optB88-vdW run on Sc2In2GaN5 (R3m), neutral Ga-on-In antisite (site 2 of 2), 30-atom cell finished: theoretical largest spacing between adjacent energy levels near the Fermi level = 0.981 eV, theoretical E_gap (HOMO-LUMO) = 0.981 eV